First-principles data

We ran r²SCAN with HSE06 band edges + a polaron self-interaction correction on Ba_Al in Y3Al5O12 garnet (Wyckoff position 24d, coordinated by 4 O at an average distance of 1.77 Å) (remark: a lower state may be missing; a charge may not be stable; such peaks were too low in GaN; this method missed its lab check on levels) and found that its peak emission energy Eem for electron capture at charge 0 (if radiative) is 2.63 eV.
When one impact of a neutral 50 eV Kr atom on (2×1)-reconstructed silicon (100) surface with one chlorine atom bonded to each dimer atom (impinging normally, impact parameters 1.91 Å (Si, 1.2 Å below the top) and 0.14 Å (Si, 2.5 Å below the top), slab 0 K) is calculated with r²SCAN molecular dynamics (remark: the slab is thin for this impact; one trajectory, not a mean), the kinetic energy of the remaining atoms at the end of the simulation (808 fs) is 3.81 eV, the change in potential energy ΔU at the end of the trajectory, t = 808 fs is 12.58 eV and the time-integrated power lost through damping to the surrounding solid at the end of the 808 fs trajectory is 16.39 eV.